Simulation summary

We ran r2SCAN+rVV10 on the reaction HCl(g) → HCl(surface, split or whole) on GaN(10-10) with one OH on each top Ga and one H on each top N, after adsorption of 2.0 HCl per nm² (0.99 nm² cell) (remark: not checked against measurements) and found that its coverage-averaged reaction energy, 0 → this coverage is -1.23 eV and its incremental reaction energy, averaged from 1.0 per nm² up to this coverage is -0.95 eV.
When the reaction S(g) → S(surface) on TiSi2(C54)(001), rearranged from the bare surface, at 3.8 adsorbed S per nm² (1.57 nm² cell) is calculated with r2SCAN+rVV10 (remark: not checked against measurements; a rebuilt layer, which a real surface needn't reach), the coverage-averaged reaction energy, 0 → this coverage is -5.29 eV.
We ran RPBE//r2SCAN+rVV10 on the reaction HCl(g) → Cl(surface) + 1/2 H2(g) on Cl-covered Ta(110) at a coverage of 3.3 Cl atoms/nm², starting from the clean surface (0.92 nm² cell) (remark: r2SCAN+rVV10 missed its lab check) and found that its coverage-averaged reaction energy, 0 → this coverage is -2.06 eV.
We ran RPBE//r2SCAN+rVV10 on the reaction O(surface) + H2S(g) → S(surface) + H2O(g) on initially bare tetragonal SrTiO3(001), SrO-ended, after replacing 5.0 O per nm² by S (1.21 nm² cell) (remark: not checked against measurements) and found that its coverage-averaged reaction energy, 0 → this coverage is -0.59 eV and its incremental reaction energy, averaged from 2.5 per nm² up to this coverage is -0.15 eV.
We ran rev-vdW-DF2//r2SCAN+rVV10 on the reaction HBr(g) → Br(surface) + 1/2 H2(g) on Br adsorbed on clean InP(110), coverage 8.2 nm⁻² (1.47 nm² cell) (remark: r2SCAN+rVV10 missed its lab check on metals; a rebuilt layer, which a real surface needn't reach) and found that its coverage-averaged reaction energy, 0 → this coverage is -0.98 eV.
We ran r2SCAN+rVV10 on the reaction H(surface) + HI(g) → I(surface) + H2(g) on I-for-H exchanged 4H-SiC(0001) (9.2 per nm²) starting from one H on every top Si (0.98 nm² cell) (remark: this method missed its lab check on metals; a rebuilt layer, which a real surface needn't reach; on the hexagonally stacked one of this polytype's two terraces) and found that its coverage-averaged reaction energy, 0 → this coverage is 0.20 eV and its incremental reaction energy, averaged from 6.1 per nm² up to this coverage is 1.47 eV.
When the reaction 1/2 O2(g) → O(surface) on initially bare Ir(111), after adsorbing 5.2 O per nm² (0.76 nm² cell) is calculated with r2SCAN+rVV10 (remark: this method missed its lab check), the coverage-averaged reaction energy, 0 → this coverage is -1.89 eV and the incremental reaction energy, averaged from 3.9 per nm² up to this coverage is -1.79 eV.
We ran rev-vdW-DF2//r2SCAN+rVV10 on the reaction H2O(g) → O(surface) + H2(g) on O adsorbed on clean cubic TaN(100), coverage 15.6 nm⁻² (0.77 nm² cell) (remark: not checked against measurements; a rebuilt layer, which a real surface needn't reach; r2SCAN+rVV10's magnetism here may be an artefact; the slab may be too thin; the starting surface has a lower form) and found that its coverage-averaged reaction energy, 0 → this coverage is -1.64 eV.
When the reaction N(g) → N(surface) on initially bare Al(100), after adsorbing 3.1 N per nm² (1.27 nm² cell) is calculated with rev-vdW-DF2//r2SCAN+rVV10 (remark: r2SCAN+rVV10 missed its lab check; a rebuilt layer, which a real surface needn't reach), the coverage-averaged reaction energy, 0 → this coverage is -6.80 eV.
We ran rev-vdW-DF2//r2SCAN+rVV10 on the reaction H2S(g) → S(surface) + H2(g) on S adsorbed on clean TiN(100), coverage 16.8 nm⁻² (0.71 nm² cell) (remark: not checked against measurements; a rebuilt layer, which a real surface needn't reach; the slab may be too thin) and found that its coverage-averaged reaction energy, 0 → this coverage is -0.03 eV.
When the reaction 1/2 N2(g) → N(surface) on N-covered Rh(100) at a coverage of 0.9 N atoms/nm², starting from the clean surface (1.15 nm² cell) is calculated with RPBE//r2SCAN+rVV10 (remark: r2SCAN+rVV10 missed its lab check), the coverage-averaged reaction energy, 0 → this coverage is -0.14 eV.
When the reaction H2O(g) → O(surface) + H2(g) on initially bare Nb(110), after adsorbing 4.3 O per nm² (0.92 nm² cell) is calculated with rev-vdW-DF2//r2SCAN+rVV10 (remark: r2SCAN+rVV10 missed its lab check), the coverage-averaged reaction energy, 0 → this coverage is -2.55 eV.
We ran RPBE//r2SCAN+rVV10 on the reaction S(g) → S(surface) on S adsorbed on clean ZrN(100), coverage 2.4 nm⁻² (0.84 nm² cell) (remark: not checked against measurements) and found that its coverage-averaged reaction energy, 0 → this coverage is -4.17 eV.
We ran HSE06//r2SCAN+rVV10 on the reaction O(surface) + H2S(g) → S(surface) + H2O(g) on initially bare α-MoO3(010), after replacing 5.4 O per nm² by S (1.29 nm² cell) (remark: not checked against measurements; the slab may be too thin) and found that its coverage-averaged reaction energy, 0 → this coverage is -0.05 eV and its incremental reaction energy, averaged from 3.1 per nm² up to this coverage is -0.04 eV.
When the reaction 1/2 F2(g) → F(surface) on F-covered Ag(111) at a coverage of 6.9 F atoms/nm², starting from the clean surface (0.86 nm² cell) is calculated with rev-vdW-DF2//r2SCAN+rVV10 (remark: r2SCAN+rVV10 missed its lab check), the coverage-averaged reaction energy, 0 → this coverage is -2.39 eV and the incremental reaction energy, averaged from 4.6 per nm² up to this coverage is -2.14 eV.
We ran HSE06//r2SCAN+rVV10 on the reaction NH2(surface) + HF(g) → F(surface) + NH3(g) on (10-10) surface of β-Si3N4 bearing 4.5 NH2 and 4.5 NH per nm², after 3.0 NH2 per nm² were replaced by F (1.32 nm² cell) (remark: not checked against measurements) and found that its coverage-averaged reaction energy, 0 → this coverage is -1.09 eV and its incremental reaction energy, averaged from 1.5 per nm² up to this coverage is -1.03 eV.
We ran RPBE//r2SCAN+rVV10 on the reaction 1/2 H2(g) → H(surface) on MoS2 nanosheet one layer thick, carrying 2.9 H adatoms per square nanometre (1.40 nm² cell) (remark: not checked against measurements; a rebuilt layer, which a real surface needn't reach) and found that its coverage-averaged reaction energy, 0 → this coverage is 1.16 eV and its incremental reaction energy, averaged from 1.4 per nm² up to this coverage is 0.90 eV.
When the reaction 1/2 I2(g) → I(surface) on I-covered Ru(0001) at a coverage of 1.3 I atoms/nm², starting from the clean surface (0.76 nm² cell) is calculated with rev-vdW-DF2//r2SCAN+rVV10 (remark: r2SCAN+rVV10 missed its lab check), the coverage-averaged reaction energy, 0 → this coverage is -2.48 eV.
When the reaction O(surface) + 2 HCl(g) → 2 Cl(surface) + H2O(g) on initially bare α-quartz SiO2(0001), closed by siloxane bridges, after replacing 4.9 O per nm² by 2 Cl each (1.44 nm² cell) is calculated with RPBE//r2SCAN+rVV10 (remark: not checked against measurements; a rebuilt layer, which a real surface needn't reach), the coverage-averaged reaction energy, 0 → this coverage is -0.12 eV and the incremental reaction energy, averaged from 3.5 per nm² up to this coverage is 0.35 eV.
We ran RPBE//r2SCAN+rVV10 on the reaction HCl(g) → HCl(surface, split or whole) on initially bare Si(100), with buckled dimers (p(2×2)), after adsorbing 6.8 HCl per nm² (1.18 nm² cell) (remark: r2SCAN+rVV10 missed its lab check on metals; a rebuilt layer, which a real surface needn't reach) and found that its incremental reaction energy, averaged from 5.1 per nm² up to this coverage is -0.42 eV.
When the reaction 1/2 F2(g) → F(surface) on F-covered W(100) at a coverage of 20.0 F atoms/nm², starting from the clean surface (0.80 nm² cell) is calculated with RPBE//r2SCAN+rVV10 (remark: r2SCAN+rVV10 missed its lab check; a rebuilt layer, which a real surface needn't reach; r2SCAN+rVV10's magnetism here may be an artefact), the coverage-averaged reaction energy, 0 → this coverage is -3.50 eV and the incremental reaction energy, averaged from 15.0 per nm² up to this coverage is -2.63 eV.
When the reaction 1/2 H2(g) → H(surface) on H adsorbed on clean NbN(100), coverage 10.3 nm⁻² (0.78 nm² cell) is calculated with RPBE//r2SCAN+rVV10 (remark: not checked against measurements; a rebuilt layer, which a real surface needn't reach), the coverage-averaged reaction energy, 0 → this coverage is 0.03 eV and the incremental reaction energy, averaged from 7.7 per nm² up to this coverage is 0.03 eV.
We ran RPBE//r2SCAN+rVV10 on the reaction 1/2 Br2(g) → Br(surface) on Br-covered Pd(111) at a coverage of 7.6 Br atoms/nm², starting from the clean surface (0.79 nm² cell) (remark: r2SCAN+rVV10 missed its lab check; a rebuilt layer, which a real surface needn't reach; its electronic state is in doubt; r2SCAN+rVV10's magnetism here may be an artefact) and found that its coverage-averaged reaction energy, 0 → this coverage is -0.78 eV and its incremental reaction energy, averaged from 5.1 per nm² up to this coverage is 0.07 eV.
When the reaction HF(g) → HF(surface, split or whole) on initially bare diamond(100), with symmetric dimers (2×1), after adsorbing 15.8 HF per nm² (1.01 nm² cell) is calculated with HSE06//r2SCAN+rVV10 (remark: r2SCAN+rVV10 missed its lab check on metals; r2SCAN+rVV10's magnetism here may be an artefact), the coverage-averaged reaction energy, 0 → this coverage is -1.72 eV and the incremental reaction energy, averaged from 11.9 per nm² up to this coverage is -0.32 eV.